{"compound": "alpha-MnMoO4-type VCrO₄", "method": "r²SCAN+U shifted to the HSE06 gap", "direct-transition absorption onset at α = 1 × 10⁴ cm⁻¹ [eV]": 3.74, "calculated offset of the absorption onset above the band gap [eV]": 0.04, "direct-transition absorption onset at α = 10 × 10⁴ cm⁻¹ [eV]": 4.09, "α at 589 nm (direct transitions only) [per μm]": 0.00, "theoretical maximum power conversion efficiency of a 0.5 μm thick solar cell from direct absorption [%]": 0.4}
{"compound": "RhF₃", "space_group": "R3̄c, rhombohedral", "method": "r²SCAN shifted to the HSE06 gap", "direct-transition absorption onset at α = 1 × 10⁴ cm⁻¹ [eV]": 3.30, "calculated offset of the absorption onset above the band gap [eV]": 0.15, "direct-transition absorption onset at α = 10 × 10⁴ cm⁻¹ [eV]": 3.40, "α at 589 nm (direct transitions only) [per μm]": 0.00, "theoretical maximum power conversion efficiency of a 0.5 μm thick solar cell from direct absorption [%]": 2.2}
{"compound": "Gd₂Si₂O₇", "space_group": "P2₁/c, monoclinic", "method": "r²SCAN shifted to the HSE06 gap", "direct-transition absorption onset at α = 1 × 10⁴ cm⁻¹ [eV]": 6.55, "calculated offset of the absorption onset above the band gap [eV]": 0.12, "direct-transition absorption onset at α = 10 × 10⁴ cm⁻¹ [eV]": 7.52, "α at 589 nm (direct transitions only) [per μm]": 0.00, "theoretical maximum power conversion efficiency of a 0.5 μm thick solar cell from direct absorption [%]": 0.0}
{"compound": "Tutton salt Rb₂Co(SO₄)₂·6H₂O", "method": "r²SCAN+U shifted to the HSE06 gap", "direct-transition absorption onset at α = 1 × 10⁴ cm⁻¹ [eV]": 6.11, "calculated offset of the absorption onset above the band gap [eV]": 0.98, "direct-transition absorption onset at α = 10 × 10⁴ cm⁻¹ [eV]": 8.60, "α at 589 nm (direct transitions only) [per μm]": 0.00, "theoretical maximum power conversion efficiency of a 0.5 μm thick solar cell from direct absorption [%]": 0.0}
{"compound": "GaInSiF₆", "space_group": "P3m1, trigonal", "method": "r²SCAN shifted to the HSE06 gap", "direct-transition absorption onset at α = 1 × 10⁴ cm⁻¹ [eV]": 5.24, "calculated offset of the absorption onset above the band gap [eV]": 0.01, "direct-transition absorption onset at α = 10 × 10⁴ cm⁻¹ [eV]": 5.34, "α at 589 nm (direct transitions only) [per μm]": 0.00, "theoretical maximum power conversion efficiency of a 0.5 μm thick solar cell from direct absorption [%]": 0.0}
{"compound": "Ge₂ON₂", "space_group": "Cmc2₁, orthorhombic", "method": "r²SCAN shifted to the HSE06 gap", "direct-transition absorption onset at α = 1 × 10⁴ cm⁻¹ [eV]": 4.69, "calculated offset of the absorption onset above the band gap [eV]": 0.26, "direct-transition absorption onset at α = 10 × 10⁴ cm⁻¹ [eV]": 5.71, "α at 589 nm (direct transitions only) [per μm]": 0.00, "theoretical maximum power conversion efficiency of a 0.5 μm thick solar cell from direct absorption [%]": 0.0}
{"compound": "CsRb2CuO2", "space_group": "I4/mmm", "method": "r²SCAN+rVV10 shifted to the HSE06 gap", "direct-transition absorption onset at α = 1 × 10⁴ cm⁻¹ [eV]": 3.30, "calculated offset of the absorption onset above the band gap [eV]": 0.46, "direct-transition absorption onset at α = 10 × 10⁴ cm⁻¹ [eV]": 4.32, "α at 589 nm (direct transitions only) [per μm]": 0.00, "theoretical maximum power conversion efficiency of a 0.5 μm thick solar cell from direct absorption [%]": 2.1}
{"compound": "AlInPbCl₆", "space_group": "P312, trigonal", "method": "r²SCAN shifted to the HSE06 gap with spin–orbit coupling", "direct-transition absorption onset at α = 1 × 10⁴ cm⁻¹ [eV]": 3.61, "calculated offset of the absorption onset above the band gap [eV]": 0.20, "direct-transition absorption onset at α = 10 × 10⁴ cm⁻¹ [eV]": 3.79, "α at 589 nm (direct transitions only) [per μm]": 0.00, "theoretical maximum power conversion efficiency of a 0.5 μm thick solar cell from direct absorption [%]": 0.9}
{"compound": "Fr2SrTa2O7", "space_group": "I4/mmm", "method": "r²SCAN shifted to the HSE06 gap", "direct-transition absorption onset at α = 1 × 10⁴ cm⁻¹ [eV]": 4.69, "calculated offset of the absorption onset above the band gap [eV]": 1.13, "direct-transition absorption onset at α = 10 × 10⁴ cm⁻¹ [eV]": 5.29, "α at 589 nm (direct transitions only) [per μm]": 0.00, "theoretical maximum power conversion efficiency of a 0.5 μm thick solar cell from direct absorption [%]": 0.0}
{"compound": "Na3Fe3(PO4)4", "space_group": "C2/c", "method": "r²SCAN+U shifted to the HSE06 gap", "direct-transition absorption onset at α = 1 × 10⁴ cm⁻¹ [eV]": 3.79, "calculated offset of the absorption onset above the band gap [eV]": 0.03, "direct-transition absorption onset at α = 10 × 10⁴ cm⁻¹ [eV]": 4.08, "α at 589 nm (direct transitions only) [per μm]": 0.00, "theoretical maximum power conversion efficiency of a 0.5 μm thick solar cell from direct absorption [%]": 0.3}
{"compound": "LuO₂H₂Br", "space_group": "Pnma, orthorhombic", "method": "r²SCAN+rVV10 shifted to the HSE06 gap", "direct-transition absorption onset at α = 1 × 10⁴ cm⁻¹ [eV]": 5.76, "calculated offset of the absorption onset above the band gap [eV]": 0.34, "direct-transition absorption onset at α = 10 × 10⁴ cm⁻¹ [eV]": 6.16, "α at 589 nm (direct transitions only) [per μm]": 0.00, "theoretical maximum power conversion efficiency of a 0.5 μm thick solar cell from direct absorption [%]": 0.0}
{"compound": "AmCrO₃", "space_group": "Pnma, orthorhombic", "method": "r²SCAN+U shifted to the HSE06 gap", "direct-transition absorption onset at α = 1 × 10⁴ cm⁻¹ [eV]": 2.81, "calculated offset of the absorption onset above the band gap [eV]": 0.00, "direct-transition absorption onset at α = 10 × 10⁴ cm⁻¹ [eV]": 3.06, "α at 589 nm (direct transitions only) [per μm]": 0.00, "theoretical maximum power conversion efficiency of a 0.5 μm thick solar cell from direct absorption [%]": 6.9}
{"compound": "C₁₀H₂₂MgO₂", "space_group": "C2/c, monoclinic", "method": "r²SCAN+rVV10 shifted to the HSE06 gap", "direct-transition absorption onset at α = 1 × 10⁴ cm⁻¹ [eV]": 4.59, "calculated offset of the absorption onset above the band gap [eV]": 0.02, "direct-transition absorption onset at α = 10 × 10⁴ cm⁻¹ [eV]": 5.32, "α at 589 nm (direct transitions only) [per μm]": 0.00, "theoretical maximum power conversion efficiency of a 0.5 μm thick solar cell from direct absorption [%]": 0.0}
{"compound": "C₁₅H₉NO₄S", "space_group": "P1̄, triclinic", "method": "r²SCAN+rVV10 shifted to the HSE06 gap", "direct-transition absorption onset at α = 1 × 10⁴ cm⁻¹ [eV]": 3.31, "calculated offset of the absorption onset above the band gap [eV]": 0.15, "direct-transition absorption onset at α = 10 × 10⁴ cm⁻¹ [eV]": 3.44, "α at 589 nm (direct transitions only) [per μm]": 0.00, "theoretical maximum power conversion efficiency of a 0.5 μm thick solar cell from direct absorption [%]": 2.1}
{"compound": "Ag3Ga(PO4)2", "space_group": "C2/m", "method": "r²SCAN shifted to the HSE06 gap", "direct-transition absorption onset at α = 1 × 10⁴ cm⁻¹ [eV]": 4.21, "calculated offset of the absorption onset above the band gap [eV]": 1.03, "direct-transition absorption onset at α = 10 × 10⁴ cm⁻¹ [eV]": 5.24, "α at 589 nm (direct transitions only) [per μm]": 0.00, "theoretical maximum power conversion efficiency of a 0.5 μm thick solar cell from direct absorption [%]": 0.2}
{"compound": "CoCaF₅", "space_group": "P2₁/c, monoclinic", "method": "r²SCAN+U shifted to the HSE06 gap", "direct-transition absorption onset at α = 1 × 10⁴ cm⁻¹ [eV]": 4.25, "calculated offset of the absorption onset above the band gap [eV]": 0.04, "direct-transition absorption onset at α = 10 × 10⁴ cm⁻¹ [eV]": 4.82, "α at 589 nm (direct transitions only) [per μm]": 0.00, "theoretical maximum power conversion efficiency of a 0.5 μm thick solar cell from direct absorption [%]": 0.0}
{"compound": "C₁₄H₂₀O₂S", "space_group": "P1, triclinic", "method": "r²SCAN+rVV10 shifted to the HSE06 gap", "direct-transition absorption onset at α = 1 × 10⁴ cm⁻¹ [eV]": 4.55, "calculated offset of the absorption onset above the band gap [eV]": 0.10, "direct-transition absorption onset at α = 10 × 10⁴ cm⁻¹ [eV]": 5.10, "α at 589 nm (direct transitions only) [per μm]": 0.00, "theoretical maximum power conversion efficiency of a 0.5 μm thick solar cell from direct absorption [%]": 0.0}
{"compound": "NaMnF4", "space_group": "P21/c", "method": "r²SCAN+U shifted to the HSE06 gap", "direct-transition absorption onset at α = 1 × 10⁴ cm⁻¹ [eV]": 3.94, "calculated offset of the absorption onset above the band gap [eV]": 0.04, "direct-transition absorption onset at α = 10 × 10⁴ cm⁻¹ [eV]": 4.14, "α at 589 nm (direct transitions only) [per μm]": 0.00, "theoretical maximum power conversion efficiency of a 0.5 μm thick solar cell from direct absorption [%]": 0.0}
{"compound": "LaTlCs₂O₄", "space_group": "I4̄, tetragonal", "method": "r²SCAN+rVV10 shifted to the HSE06 gap", "direct-transition absorption onset at α = 1 × 10⁴ cm⁻¹ [eV]": 3.95, "calculated offset of the absorption onset above the band gap [eV]": 0.65, "direct-transition absorption onset at α = 10 × 10⁴ cm⁻¹ [eV]": 4.28, "α at 589 nm (direct transitions only) [per μm]": 0.00, "theoretical maximum power conversion efficiency of a 0.5 μm thick solar cell from direct absorption [%]": 0.1}
{"compound": "NH₄NiPO₄·6H₂O", "space_group": "Pmn2₁, orthorhombic", "method": "r²SCAN+U+rVV10 shifted to the HSE06 gap", "direct-transition absorption onset at α = 1 × 10⁴ cm⁻¹ [eV]": 6.48, "calculated offset of the absorption onset above the band gap [eV]": 0.29, "direct-transition absorption onset at α = 10 × 10⁴ cm⁻¹ [eV]": 7.96, "α at 589 nm (direct transitions only) [per μm]": 0.00, "theoretical maximum power conversion efficiency of a 0.5 μm thick solar cell from direct absorption [%]": 0.0}
{"compound": "Al2Se2BrCl", "space_group": "Cm", "method": "r²SCAN+rVV10 shifted to the HSE06 gap", "direct-transition absorption onset at α = 1 × 10⁴ cm⁻¹ [eV]": 4.61, "calculated offset of the absorption onset above the band gap [eV]": 0.50, "direct-transition absorption onset at α = 10 × 10⁴ cm⁻¹ [eV]": 5.25, "α at 589 nm (direct transitions only) [per μm]": 0.00, "theoretical maximum power conversion efficiency of a 0.5 μm thick solar cell from direct absorption [%]": 0.0}
{"compound": "C₂₆H₂₄N₂O₁₀S₂Zn", "space_group": "P1̄, triclinic", "method": "r²SCAN+rVV10 shifted to the HSE06 gap", "direct-transition absorption onset at α = 1 × 10⁴ cm⁻¹ [eV]": 3.63, "calculated offset of the absorption onset above the band gap [eV]": 0.08, "direct-transition absorption onset at α = 10 × 10⁴ cm⁻¹ [eV]": 3.86, "α at 589 nm (direct transitions only) [per μm]": 0.00, "theoretical maximum power conversion efficiency of a 0.5 μm thick solar cell from direct absorption [%]": 0.8}
{"compound": "Cs3IrF6", "space_group": "C2/m", "method": "r²SCAN shifted to the HSE06 gap with spin–orbit coupling", "direct-transition absorption onset at α = 1 × 10⁴ cm⁻¹ [eV]": 6.27, "calculated offset of the absorption onset above the band gap [eV]": 1.92, "direct-transition absorption onset at α = 10 × 10⁴ cm⁻¹ [eV]": 8.78, "α at 589 nm (direct transitions only) [per μm]": 0.00, "theoretical maximum power conversion efficiency of a 0.5 μm thick solar cell from direct absorption [%]": 0.0}
{"compound": "PbP₂F₁₂", "space_group": "P4̄m2, tetragonal", "method": "r²SCAN+rVV10 shifted to the HSE06 gap", "direct-transition absorption onset at α = 1 × 10⁴ cm⁻¹ [eV]": 8.26, "calculated offset of the absorption onset above the band gap [eV]": 0.16, "direct-transition absorption onset at α = 10 × 10⁴ cm⁻¹ [eV]": 8.26, "α at 589 nm (direct transitions only) [per μm]": 0.00, "theoretical maximum power conversion efficiency of a 0.5 μm thick solar cell from direct absorption [%]": 0.0}